Computed values

When tetraisopropoxohafnium adsorbed on a full inhibitor layer of acetic acid (bound by AcOH + OH* → C2H3O2* + H2O; 6.7 per nm²), less one molecule per cell, on amorphous HfO2 with 6.7 OH per nm² (1.19 nm² cell) is calculated with HSE06-D3(BJ)//r2SCAN+rVV10 (remark: not checked against measurements; a better pose may have been missed; crowded by its periodic images; one patch of a glass that a learned potential made), the energy of molecular adsorption, with negative values meaning bound is -0.93 eV. We ran transition-state theory on rev-vdW-DF2//r2SCAN+rVV10 on the reaction Ru(PhEt)(Et-chd) → Ru(PhEt)* + Et-chd (with further changes of bonds; Ru(PhEt)(Et-chd) = (1-ethyl-1,4-cyclohexadiene)(ethylbenzene)ruthenium) on H/O/TiN(111) with a full O layer on the next-layer N sites and an H:O ratio of 1:3, H sitting on O (surface cell area 0.93 nm², p = 10 Pa) (remark: this method missed its lab check on sticking probabilities; from a constrained structure, not a true saddle; with estimated vibrations) and found that its base-10 logarithm of the reactive sticking coefficient, 250 °C is -10.7. We ran transition-state theory on rev-vdW-DF2//r2SCAN+rVV10 on the reaction C8H10N* + H2 → PhNMe2 + H* at a full inhibitor layer of N,N-dimethylaniline (bound by PhNMe2 → C8H10N* + ½ H2; 2.0 per nm²) on clean (110) facet of W (surface cell area 1.48 nm², p = 10 Pa) (remark: r2SCAN+rVV10 missed its lab check on layers' densities and losses; other bonds change too; the loss may only thin the layer) and found that its base-10 logarithm of the per-site net rate in s⁻¹ at 150 °C, assuming no competing reactions is -19.0, its base-10 logarithm of the per-site net rate in s⁻¹ at 250 °C, assuming no competing reactions is -11.3, its base-10 logarithm of the per-site net rate in s⁻¹ at 350 °C, assuming no competing reactions is -6.4 and its base-10 logarithm of the per-site net rate in s⁻¹ at 450 °C, assuming no competing reactions is -4.0. When tetrakis(dimethylamido)hafnium adsorbed on a full inhibitor layer of CF3C2H4SH (bound by CF3C2H4SH → C3H4SF3* + ½ H2; 5.7 per nm²), less one molecule per cell, on clean (0001) facet of Ru (A = 1.57 nm² per cell) is calculated with r2SCAN+rVV10 (remark: the reference layer relaxed to a lower form), the closest approach of the molecule's H to any inhibitor F atom is 2.53 Å, the vertical distance of the precursor's Hf above the undisturbed layer's highest heavy atom is 2.8 Å and the net Bader charge of the adsorbed molecule is 0.11 e. When the reaction C-H* + RuO4 → C-(RuO4·H)* on (101)-oriented α-cristobalite SiO2 capped with 4.9 OCH3 per nm² of surface (surface cell area 1.63 nm², p = 10 Pa) is calculated with transition-state theory on rev-vdW-DF2//r2SCAN+rVV10 (remark: this method missed its lab check on sticking probabilities), the k_B T² d ln k/dT for the reaction from the adsorbed state at 250 °C is 0.78 eV, the log k (base 10, k in s⁻¹) for the surface reaction from the adsorbed state at 250 °C is 3.5, the log10 of the reverse rate constant in s⁻¹ at 250 °C is -3.6 and the base-10 logarithm of the reactive sticking coefficient, 250 °C is -9.7.